Relaxed structures from a DFT study of the recoil ejection of Br from the surface of initially bare Ge(100), with buckled dimers (p(2×2)), then modified (added Br: 1.6 per nm²)

They can include metastable forms, forms that only their symmetry keeps from distorting, and reference structures, such as a clean host or a free molecule. Many lattices were held, and may come from another functional. Learned potentials proposed many of the starting structures, and made any amorphous part.

A slab (2 Br, 56 Ge and 16 H atoms), relaxed in r2SCAN with the first 32 atoms held:
74
Lattice="11.3135 0 0 0 11.3135 0 0 0 25.4" pbc="T T F"
H 3.683 0.842 2.007
H 9.322 0.855 2
H 4.815 1.974 2.007
H 10.459 1.992 2
H 0.855 3.665 2
H 6.498 3.683 2.007
H 1.992 4.802 2
H 7.63 4.815 2.007
H 3.665 6.511 2
H 9.34 6.498 2.007
H 4.802 7.649 2
H 10.472 7.63 2.007
H 0.842 9.34 2.007
H 6.511 9.322 2
H 1.974 10.472 2.007
H 7.649 10.459 2
Ge 2.828 0 2.938
Ge 8.485 0 2.938
Ge 0 2.828 2.938
Ge 5.657 2.828 2.938
Ge 2.828 5.657 2.938
Ge 8.485 5.657 2.938
Ge 0 8.485 2.938
Ge 5.657 8.485 2.938
Ge 1.414 1.414 4.352
Ge 7.071 1.414 4.352
Ge 4.243 4.243 4.352
Ge 9.899 4.243 4.352
Ge 1.414 7.071 4.352
Ge 7.071 7.071 4.352
Ge 4.243 9.899 4.352
Ge 9.899 9.899 4.352
Ge 11.301 0.01 5.756
Ge 8.523 2.789 5.757
Ge 2.791 2.866 5.759
Ge 0.006 5.65 5.768
Ge 5.647 5.669 5.756
Ge 2.868 8.447 5.757
Ge 8.442 8.528 5.763
Ge 5.675 11.295 5.76
Ge 4.23 1.427 7.08
Ge 7.087 4.227 7.083
Ge 9.874 7.096 7.1
Ge 1.43 9.883 7.083
Ge 9.909 1.388 7.253
Ge 1.399 4.258 7.26
Ge 4.269 7.061 7.254
Ge 7.056 9.914 7.276
Ge 5.687 2.802 8.459
Ge 8.485 5.645 8.494
Ge 0.012 8.485 8.493
Ge 2.855 11.283 8.459
Ge 8.488 0.007 8.736
Ge 11.292 2.837 8.705
Ge 2.819 5.679 8.705
Ge 5.649 8.482 8.736
Ge 1.471 1.351 10.005
Ge 4.305 4.186 10.005
Ge 7.095 1.577 10.062
Ge 9.752 4.204 10.094
Ge 7.229 7.113 10.091
Ge 1.453 7.219 10.094
Ge 9.857 9.741 10.091
Ge 4.08 9.875 10.062
Ge 6.438 4.957 10.904
Ge 10.625 6.346 10.875
Ge 0.7 10.532 10.904
Ge 5.213 0.444 11.184
Ge 3.418 2.239 11.23
Ge 8.081 3.212 11.727
Ge 8.926 8.045 11.714
Ge 2.445 8.889 11.727
Br 2.805 2.851 13.407
Br 5.746 11.225 13.405
